DFT results

Crystal & Space group & Functional & Result \\
\hline
Ac1 B4 Co4 Y1 & P4/mmm, tetragonal & r²SCAN & electrons per atom (filled shells, Y 4d) 2.0; band centre from the Fermi level (filled shells, Y 4d) -3.33 eV; electrons per atom (filled shells, Ac 6d) 2.2; band centre from the Fermi level (filled shells, Ac 6d) -3.30 eV; electrons per atom (filled shells, Ac 5f) 0.4; band centre from the Fermi level (filled shells, Ac 5f) -3.45 eV \\
LaZn$_9$Ga$_3$ & C2/m & r²SCAN & states at the Fermi level 0.24 per eV per atom \\
TiTaFe$_2$ & Fm-3m & r²SCAN & mean Bader charge (Ti) 1.33 e; mean Bader charge (Ta) 0.71 e; mean Bader charge (Fe) -1.02 e \\
LaNb$_6$Sn$_6$ & P6/mmm & r²SCAN & mean interband ε2 from 800 to 2500 nm 42 \\
Ag$_{10}$In$_3$ & P6$_3$/m & r²SCAN & plasma frequency 6.45 eV; rms Fermi velocity 10.2 ×10⁵ m/s; resistivity times mean free path 12.7 ×10⁻¹⁶ Ω m²; lowest plasma frequency 5.78 eV; highest plasma frequency 7.63 eV; resistivity times mean free path along best axis 9.30 ×10⁻¹⁶ Ω m² \\
Zr$_4$NiN$_2$ & Cmcm & r²SCAN & plasma frequency 3.13 eV; rms Fermi velocity 3.09 ×10⁵ m/s; resistivity times mean free path 16.2 ×10⁻¹⁶ Ω m²; lowest plasma frequency 2.30 eV; highest plasma frequency 3.87 eV; resistivity times mean free path along best axis 11.0 ×10⁻¹⁶ Ω m² \\
TlSc$_3$(BO$_3$)$_4$ & R32 & r²SCAN & distance to the next valence band 0.14 eV \\
Ag2CrTi2S6 & C2/m & r²SCAN & density 4.36 g/cm³ \\
Ba$_3$SrPd & Pm-3m & r²SCAN & mean Bader basin volume (Ba) 43.1 Å³; mean Bader basin volume (Sr) 87.9 Å³; mean Bader basin volume (Pd) 45.2 Å³ \\
NbRhPd$_2$ & P4/mmm & r²SCAN & permittivity at 633 nm (ε1) 10; permittivity at 633 nm (ε2) 49 \\
C$_{22}$H$_{26}$Br$_2$CuN$_2$O$_4$ & P-1 & r²SCAN+rVV10 & theoretical least direct gap 1.62 eV \\
La$_6$AsO$_{12}$ & R-3 & r²SCAN & field gradient Vzz (La) -20.1 ×10²¹ V/m²; field gradient's asymmetry (La) 0.52; quadrupole coupling size (La) 100 MHz; highest NQR line (La) 20.8 MHz; field gradient Vzz (As) 1.50 ×10²¹ V/m²; field gradient's asymmetry (As) 0.00 \\
Hf$_3$Ti$_3$Sn & P6$_3$/m & r²SCAN & states at Fermi level with spin-orbit coupling 0.78 per eV per atom \\
La$_2$SnO$_5$ & Pnma & r²SCAN & bulk over shear modulus 2.42; longitudinal sound speed 5.88 km/s; transverse sound speed 3.04 km/s; mean sound speed 3.40 km/s; Debye temperature 407 K; minimum lattice thermal conductivity 1.1 W/(m K) \\
NpCo$_2$Si$_2$ & I4/mmm & r²SCAN & volume 14.7 Å³/atom \\
Hg2C2S3I4 & P21/c & r²SCAN+rVV10 & electrons per atom (filled shells, Hg 5d) 10; band centre from the valence band top (filled shells, Hg 5d) -6.16 eV; electrons per atom (filled shells, C 2p) 3.1; electrons per atom (filled shells, S 3p) 3.9; electrons per atom (filled shells, I 5p) 5.4; band centre from the valence band top (filled shells, I 5p) -1.40 eV \\
Ti$_8$SnBi$_2$ & C2/m & r²SCAN & states at the Fermi level 0.56 per eV per atom \\
Na2CeUS4 & P2/m & r²SCAN & electrons per atom (filled shells, S 3p) 4.8; band centre from the valence band top (filled shells, S 3p) -3.81 eV \\
Li$_2$ZnSn & Fm-3m & r²SCAN & reflectance (450 nm) 79 %; reflectance (550 nm) 79 %; reflectance (633 nm) 73 %; reflectance (650 nm) 70 % \\
LaCr$_6$S$_8$ & R-3 & r²SCAN & mean Bader basin volume (La) 21.9 Å³; mean Bader basin volume (Cr) 10.7 Å³; mean Bader basin volume (S) 24.0 Å³ \\
Ti$_3$Ta$_3$Sb$_2$ & R32 & r²SCAN & absorption of a small sphere in water (400 to 700 nm) 13 μm²/μm³; absorption of a small sphere in water (700 to 1350 nm) 4.8 μm²/μm³ \\
TiWO$_4$ & Cmmm & HSE06 & sizes of the largest moments within atomic spheres (W) 0.79 μB \\
USbTe & P4/nmm & r²SCAN+rVV10 & shear modulus 41.1 GPa; Young's modulus 102 GPa; Poisson ratio 0.24; density 9.36 g/cm³; hydrostatic bulk modulus 65.9 GPa; universal anisotropy index 0.51 \\
Na$_2$LiZnCl$_5$ & Cmc2$_1$ & r²SCAN & electron density of states mass 0.49 m_e; effective density of conduction states at 300 K 8.6e+18 per cm³; distance to the next conduction band 0.78 eV; hole mass 3.0 m_e; hole density of states mass 8.2 m_e; effective density of valence states at 300 K 5.9e+20 per cm³ \\